First-principles data

Formula & System & Theory & Remark & Mean Bader charge of Ce [e] & Mean Bader charge of Hf [e] & Mean Bader charge of O [e] \\
\hline
tetragonal (P42/nmc) HfO₂ doped with 12.5 at.% Ce (cation basis) & lattice-matched to the polar phase's (001) plane under -2% biaxial strain, own minimum-energy orientation, cation disorder from a single Hf₂₈Ce₄O₆₄ SQS & r²SCAN+rVV10 & the tetragonal cell is distorted, and is tetragonal only on average & 2.41 & 2.73 & -1.34 \\